Simulation summary

r2SCAN meta-GGA predicts that cubic Ti<sub>2</sub>C has a resistivity at 300 K of a square wire 8 nm wide in r2SCAN, with any correction for spin-orbit coupling of 47.9 μΩ cm, a Drude lifetime of the electrons at 300 K in r2SCAN, with any correction for spin-orbit coupling of 24.0 fs, a phonon-limited resistivity at 77 K by Ziman's formula of 1.91 μΩ cm, a plasma energy in r2SCAN, with any correction for spin-orbit coupling of 2.73 eV, a rise of the phonon-limited resistivity with temperature at 300 K in r2SCAN, with any correction for spin-orbit coupling of 0.445 % per K and a ratio of the highest to the lowest resistivity by direction in r2SCAN, with any correction for spin-orbit coupling of 1.00. r2SCAN meta-GGA predicts that YIrGe2 [Immm] has a net moment of 0.00 μB/atom. r2SCAN meta-GGA predicts that rhombohedral SrHf(BO<sub>3</sub>)<sub>2</sub> [R-3, #148] has a lattice thermal conductivity along a at 300 K by the Boltzmann equation in r2SCAN of 5.73 W/(m K), a lattice thermal conductivity along b at 300 K by the Boltzmann equation in r2SCAN of 5.73 W/(m K), a lattice thermal conductivity along c at 300 K by the Boltzmann equation in r2SCAN of 3.55 W/(m K), a free path beyond which half of the heat is carried at 300 K by the Boltzmann equation in r2SCAN of 23.0 nm, a mean lattice thermal conductivity with one isotope of each element at 300 K by the Boltzmann equation in r2SCAN of 5.06 W/(m K) and a share of the heat-carrying phonons' scattering that is by four-phonon collisions at 300 K by the Boltzmann equation in r2SCAN of 8.1 %. r2SCAN meta-GGA gives orthorhombic VCrAs₂ [Pmc2₁] a density of 6.41 g/cm³, an energy above competing phases of -2 meV/atom, a cohesive energy of 4.01 eV/atom and a states at Fermi level of 0.11 per eV per atom. an optimally tuned hybrid (PBE-based, with a spin-orbit correction) predicts that tetragonal Ba<sub>4</sub>Zr<sub>3</sub>O<sub>10</sub> [I4/mmm, #139] has a computed excess of the least direct gap over the band gap, by the optimally tuned hybrid of 0.16 eV. r²SCAN with the coupling to phonons predicts that orthorhombic Ti<sub>3</sub>GeN [Cmcm, #63] has a Sommerfeld coefficient γ in r2SCAN, with any correction for spin-orbit coupling of 7.14 mJ/(mol K²). AMSET without the carriers' screening of phonons (r²SCAN's bands fitted to HSE06's, with spin-orbit coupling) predicts that Na3BP2 [P21/c] has a share of polar phonons in the pure crystal's scattering of holes at 600 K of 97 %, a ratio of the best axis's peak power factor with holes at 600 K by AMSET to the worst axis's at that doping of 4.0, a peak power factor with holes at 600 K by AMSET along the best axis of 3.1 μW/(cm K²), a conductivity with 10¹⁹ holes per cm³ at 600 K by AMSET of 3 S/cm and a mobility with 10¹⁹ holes per cm³ at 600 K by AMSET of 2 cm²/(V s). As measured, YAlO3 (Pnma) has a thermal conductivity of 11 W/(m K) (orthorhombic). Boltzmann equation in the hybrid HSE06 gives YAP (YAlO<sub>3</sub>) a share of the lattice thermal conductivity that is tunnelling between modes at 300 K by the Boltzmann equation in HSE06 of 5.56 %, a ratio of the best direction's lattice thermal conductivity to the worst's at 300 K by the Boltzmann equation in HSE06 of 1.24, a lattice thermal conductivity in its worst direction at 300 K by the Boltzmann equation in HSE06 of 9.56 W/(m K), a mean width of the phonons, as a share of their frequency, in HSE06 at 300 K of 1.6 % and a mean lattice thermal conductivity in HSE06 at 300 K of 10.95 W/(m K). r2SCAN meta-GGA predicts that orthorhombic Lu<sub>3</sub>Pt<sub>2</sub>Ga<sub>9</sub> [Immm, #71] has a density of 10.35 g/cm³, an energy above competing phases of 29 meV/atom, a cohesive energy of 4.25 eV/atom and a states at Fermi level of 0.26 per eV per atom. r2SCAN meta-GGA predicts that the (11-20) surface of ScHf [P-6m2] has a work function of 3.19 eV. r2SCAN meta-GGA predicts that orthorhombic CaTa<sub>2</sub>O<sub>6</sub>(201) surface [Pnma, #62] has an ionization energy of 6.26 eV. Boltzmann equation in r²SCAN+U gives 9R-BaMnO3 [R-3m] a share of the lattice thermal conductivity that is tunnelling between modes at 300 K by the Boltzmann equation in r2SCAN+U of 5.00 % and a mean width of the phonons, as a share of their frequency, in r2SCAN+U at 300 K of 1.5 %.